Calculated properties

crystal  method  remark  result
chemisorbed oxygen on Ir/Al(111) capped with one monolayer of Al (-2.5% strain)  PET-MAD (a learned potential)  -  adsorption energy ΔE_O at θ = 1/4 ML -5.09 eV; adsorption energy of oxygen on increasing the coverage from 1/4 to 1/2 ML -5.79 eV; adsorption energy E_ads of the O added between 1/2 and 1 ML -6.44 eV; frequency of the oxygen vibration normal to the surface at 1/4 ML coverage 459 cm⁻¹
oxygen on the (111) face of platinum subjected to -3% strain  the mean of r²SCAN and BEEF-vdW  the structure didn't stay intact  adsorption energy ΔE_O at θ = 1/4 ML -0.766 eV; adsorption energy of oxygen on increasing the coverage from 1/4 to 1/2 ML -0.399 eV; adsorption energy E_ads of the O added between 1/2 and 1 ML 1.40 eV; work function change at 1/4 ML 0.12 eV; frequency of the oxygen vibration normal to the surface at 1/4 ML coverage 482 cm⁻¹; E(swapped) − E(unswapped) for the top two layers under oxygen 0.00 eV atom⁻¹
oxygen on the (0001) face of cobalt subjected to +3% strain  BEEF-vdW (VASP)  -  adsorption energy ΔE_O at θ = 1/4 ML -2.68 eV; adsorption energy of oxygen on increasing the coverage from 1/4 to 1/2 ML -1.87 eV; adsorption energy E_ads of the O added between 1/2 and 1 ML -1.06 eV; frequency of the oxygen vibration normal to the surface at 1/4 ML coverage 450 cm⁻¹
oxygen on the (0001) face of zirconium subjected to -2% strain  PET-MAD (a learned potential)  -  adsorption energy ΔE_O at θ = 1/4 ML -7.03 eV; adsorption energy of oxygen on increasing the coverage from 1/4 to 1/2 ML -6.67 eV; adsorption energy E_ads of the O added between 1/2 and 1 ML -6.53 eV; frequency of the oxygen vibration normal to the surface at 1/4 ML coverage 457 cm⁻¹
oxygen adsorbed on a single atomic layer of ruthenium on iridium (111)  HSE06 (our DFT code)  -  adsorption energy ΔE_O at θ = 1/4 ML -2.93 eV; adsorption energy of oxygen on increasing the coverage from 1/4 to 1/2 ML -1.95 eV; adsorption energy E_ads of the O added between 1/2 and 1 ML -1.63 eV; work function change at 1/4 ML 0.33 eV
-1.5%-strained Pd(1 ML)/Os(0001) surface with adsorbed oxygen  r²SCAN (VASP)  -  adsorption energy ΔE_O at θ = 1/4 ML -1.05 eV; adsorption energy of oxygen on increasing the coverage from 1/4 to 1/2 ML -0.00099 eV; adsorption energy E_ads of the O added between 1/2 and 1 ML 1.18 eV; work function change at 1/4 ML 1.15 eV; frequency of the oxygen vibration normal to the surface at 1/4 ML coverage 468 cm⁻¹
chemisorbed oxygen on Zn/Co(0001) capped with one monolayer of Co (+2% strain)  PET-MAD (a learned potential)  -  adsorption energy ΔE_O at θ = 1/4 ML -4.68 eV; adsorption energy of oxygen on increasing the coverage from 1/4 to 1/2 ML -3.67 eV; adsorption energy E_ads of the O added between 1/2 and 1 ML -2.49 eV; frequency of the oxygen vibration normal to the surface at 1/4 ML coverage 574 cm⁻¹
+1.6%-strained Ag(1 ML)/Os(0001) surface with adsorbed oxygen  PET-MAD (a learned potential)  -  adsorption energy ΔE_O at θ = 1/4 ML -1.45 eV; adsorption energy of oxygen on increasing the coverage from 1/4 to 1/2 ML 0.0387 eV; adsorption energy E_ads of the O added between 1/2 and 1 ML 1.13 eV; frequency of the oxygen vibration normal to the surface at 1/4 ML coverage 435 cm⁻¹
O/Rh_2ML/Ru(0001) (+1% strain)  PET-MAD (a learned potential)  -  adsorption energy ΔE_O at θ = 1/4 ML -3.09 eV; adsorption energy of oxygen on increasing the coverage from 1/4 to 1/2 ML -2.57 eV; adsorption energy E_ads of the O added between 1/2 and 1 ML -1.60 eV; frequency of the oxygen vibration normal to the surface at 1/4 ML coverage 489 cm⁻¹
oxygen on the (111) face of nickel subjected to +4% strain  RPA (VASP, free layers: 2, k points: 12, layers: 4)  -  adsorption energy ΔE_O at θ = 1/4 ML -2.49 eV; adsorption energy of oxygen on increasing the coverage from 1/4 to 1/2 ML -1.48 eV
-4%-strained Ni(1 ML)/Pt(111) surface with adsorbed oxygen  the mean of r²SCAN and BEEF-vdW  -  adsorption energy ΔE_O at θ = 1/4 ML -2.75 eV; adsorption energy of oxygen on increasing the coverage from 1/4 to 1/2 ML -2.11 eV; adsorption energy E_ads of the O added between 1/2 and 1 ML -0.933 eV; frequency of the oxygen vibration normal to the surface at 1/4 ML coverage 443 cm⁻¹; E(swapped) − E(unswapped) for the top two layers under oxygen 0.58 eV atom⁻¹
+2%-strained Pt(1 ML)/Au(111) surface with adsorbed oxygen  PET-MAD (a learned potential)  -  adsorption energy ΔE_O at θ = 1/4 ML -2.92 eV; adsorption energy of oxygen on increasing the coverage from 1/4 to 1/2 ML -2.04 eV; adsorption energy E_ads of the O added between 1/2 and 1 ML -0.808 eV; frequency of the oxygen vibration normal to the surface at 1/4 ML coverage 325 cm⁻¹
oxygen on a monolayer of Re on Pt(111) at +8.3% strain  PET-MAD (a learned potential)  -  adsorption energy ΔE_O at θ = 1/4 ML -6.47 eV; adsorption energy of oxygen on increasing the coverage from 1/4 to 1/2 ML -5.05 eV; adsorption energy E_ads of the O added between 1/2 and 1 ML -2.80 eV; frequency of the oxygen vibration normal to the surface at 1/4 ML coverage 388 cm⁻¹
oxygen on +1.7%-strained Al_ML/Cu/Nb(110)  PET-MAD (a learned potential)  -  adsorption energy ΔE_O at θ = 1/4 ML -5.19 eV; adsorption energy of oxygen on increasing the coverage from 1/4 to 1/2 ML -5.44 eV; adsorption energy E_ads of the O added between 1/2 and 1 ML -5.85 eV; frequency of the oxygen vibration normal to the surface at 1/4 ML coverage 306 cm⁻¹
oxygen on the (110) face of niobium subjected to +7.5% strain  PET-MAD (a learned potential)  -  adsorption energy ΔE_O at θ = 1/4 ML -6.14 eV; adsorption energy of oxygen on increasing the coverage from 1/4 to 1/2 ML -5.89 eV; adsorption energy E_ads of the O added between 1/2 and 1 ML -5.24 eV; frequency of the oxygen vibration normal to the surface at 1/4 ML coverage 457 cm⁻¹
-4.2%-strained Ir(1 ML)/Os(0001) surface with adsorbed oxygen  BEEF-vdW (Quantum ESPRESSO)  -  adsorption energy ΔE_O at θ = 1/4 ML -1.20 eV; adsorption energy of oxygen on increasing the coverage from 1/4 to 1/2 ML -0.645 eV; work function change at 1/4 ML 0.68 eV; frequency of the oxygen vibration normal to the surface at 1/4 ML coverage 488 cm⁻¹
oxygen on a monolayer of Os on Ru(0001) at +1.2% strain  BEEF-vdW (VASP, free layers: 2, layers: 4)  -  adsorption energy ΔE_O at θ = 1/4 ML -2.61 eV; adsorption energy of oxygen on increasing the coverage from 1/4 to 1/2 ML -2.08 eV; work function change at 1/4 ML 0.05 eV; frequency of the oxygen vibration normal to the surface at 1/4 ML coverage 493 cm⁻¹
oxygen on Th(111) at -1% strain  PET-MAD (a learned potential, free layers: 1)  -  adsorption energy ΔE_O at θ = 1/4 ML -6.22 eV; adsorption energy of oxygen on increasing the coverage from 1/4 to 1/2 ML -6.31 eV; adsorption energy E_ads of the O added between 1/2 and 1 ML -6.43 eV; frequency of the oxygen vibration normal to the surface at 1/4 ML coverage 366 cm⁻¹
O/Pt_2ML/Pd(111) (+2.2% strain)  r²SCAN (our DFT code)  -  adsorption energy ΔE_O at θ = 1/4 ML -1.43 eV; work function change at 1/4 ML 0.06 eV
oxygen on +2%-strained Pd_ML/Ir/Nb(110)  PET-MAD (a learned potential)  -  adsorption energy ΔE_O at θ = 1/4 ML -2.37 eV; adsorption energy of oxygen on increasing the coverage from 1/4 to 1/2 ML -1.81 eV; adsorption energy E_ads of the O added between 1/2 and 1 ML -0.872 eV; frequency of the oxygen vibration normal to the surface at 1/4 ML coverage 358 cm⁻¹
oxygen on a monolayer of Os on Os on Ti(0001)  BEEF-vdW (Quantum ESPRESSO)  -  adsorption energy ΔE_O at θ = 1/4 ML -3.11 eV; adsorption energy of oxygen on increasing the coverage from 1/4 to 1/2 ML -2.27 eV; adsorption energy E_ads of the O added between 1/2 and 1 ML -1.77 eV; work function change at 1/4 ML 0.15 eV
oxygen on a monolayer of Ni on V on Cu(111)  PET-MAD (a learned potential)  -  adsorption energy ΔE_O at θ = 1/4 ML -3.00 eV; adsorption energy of oxygen on increasing the coverage from 1/4 to 1/2 ML -2.20 eV; adsorption energy E_ads of the O added between 1/2 and 1 ML -0.864 eV; frequency of the oxygen vibration normal to the surface at 1/4 ML coverage 469 cm⁻¹
chemisorbed oxygen on Cu/Pt(111) capped with one monolayer of Pt (-0.5% strain)  the mean of r²SCAN and BEEF-vdW  -  adsorption energy ΔE_O at θ = 1/4 ML -0.745 eV; adsorption energy of oxygen on increasing the coverage from 1/4 to 1/2 ML -0.178 eV; E(swapped) − E(unswapped) for the top two layers under oxygen -0.13 eV atom⁻¹
oxygen adsorbed on a single atomic layer of nickel on cobalt (0001)  HSE06 (VASP)  -  adsorption energy ΔE_O at θ = 1/4 ML -2.36 eV; adsorption energy E_ads of the O added between 1/2 and 1 ML 0.956 eV; work function change at 1/4 ML 1.5 eV
oxygen adsorbed on a single atomic layer of ruthenium on tungsten (110)  PET-MAD (a learned potential)  -  adsorption energy ΔE_O at θ = 1/4 ML -3.85 eV; adsorption energy of oxygen on increasing the coverage from 1/4 to 1/2 ML -3.42 eV; adsorption energy E_ads of the O added between 1/2 and 1 ML -2.89 eV; frequency of the oxygen vibration normal to the surface at 1/4 ML coverage 433 cm⁻¹
-4%-strained Au(1 ML)/Hf(0001) surface with adsorbed oxygen  PET-MAD (a learned potential)  -  adsorption energy ΔE_O at θ = 1/4 ML -0.878 eV; adsorption energy of oxygen on increasing the coverage from 1/4 to 1/2 ML -0.378 eV; adsorption energy E_ads of the O added between 1/2 and 1 ML 1.03 eV; frequency of the oxygen vibration normal to the surface at 1/4 ML coverage 317 cm⁻¹
oxygen on +3%-strained Ni_ML/Zn/Cu(111)  the mean of r²SCAN and BEEF-vdW  -  adsorption energy ΔE_O at θ = 1/4 ML -2.57 eV; adsorption energy of oxygen on increasing the coverage from 1/4 to 1/2 ML -1.92 eV; adsorption energy E_ads of the O added between 1/2 and 1 ML -0.393 eV; work function change at 1/4 ML 0.58 eV; frequency of the oxygen vibration normal to the surface at 1/4 ML coverage 458 cm⁻¹; E(swapped) − E(unswapped) for the top two layers under oxygen 0.029 eV atom⁻¹
chemisorbed oxygen on Pt/Ir(111) capped with one monolayer of Ir (-2.6% strain)  r²SCAN (our DFT code, free layers: 2, layers: 4)  -  adsorption energy ΔE_O at θ = 1/4 ML -2.01 eV; adsorption energy of oxygen on increasing the coverage from 1/4 to 1/2 ML -1.35 eV; adsorption energy E_ads of the O added between 1/2 and 1 ML -0.147 eV; work function change at 1/4 ML 0.18 eV; frequency of the oxygen vibration normal to the surface at 1/4 ML coverage 562 cm⁻¹
chemisorbed oxygen on Ni/Be(0001) capped with one monolayer of Be (+4.5% strain)  PET-MAD (a learned potential)  -  adsorption energy ΔE_O at θ = 1/4 ML -5.36 eV; adsorption energy of oxygen on increasing the coverage from 1/4 to 1/2 ML -5.53 eV; adsorption energy E_ads of the O added between 1/2 and 1 ML -4.49 eV; frequency of the oxygen vibration normal to the surface at 1/4 ML coverage 478 cm⁻¹
-1.7%-strained Mo(1 ML)/Re(0001) surface with adsorbed oxygen  PET-MAD (a learned potential)  -  adsorption energy ΔE_O at θ = 1/4 ML -5.62 eV; adsorption energy of oxygen on increasing the coverage from 1/4 to 1/2 ML -4.92 eV; adsorption energy E_ads of the O added between 1/2 and 1 ML -4.45 eV; frequency of the oxygen vibration normal to the surface at 1/4 ML coverage 552 cm⁻¹
oxygen on a monolayer of Rh on Pd on Ir(111) at +6% strain  BEEF-vdW (Quantum ESPRESSO)  -  adsorption energy ΔE_O at θ = 1/4 ML -2.35 eV; adsorption energy of oxygen on increasing the coverage from 1/4 to 1/2 ML -1.78 eV; work function change at 1/4 ML 0.21 eV; frequency of the oxygen vibration normal to the surface at 1/4 ML coverage 375 cm⁻¹
oxygen adlayer on Ir(111)  RPA (GPAW, free layers: 2, layers: 4)  -  adsorption energy ΔE_O at θ = 1/4 ML -1.56 eV